Simulation summary

| Compound | Space group | Method | Calculated band gap [eV] |
|---|---|---|---|
| LaAlTeO6 | P-31c | r²SCAN+rVV10 | 4.5 |
| LaSiTe3 | #14 | HSE06 | 2.0 |
| Sr2PCl | #166 | DD-r²SCANH with spin-orbit coupling | 2.8 |
| FeCoRuGe | P4/nmm | r2SCAN | 0.0 |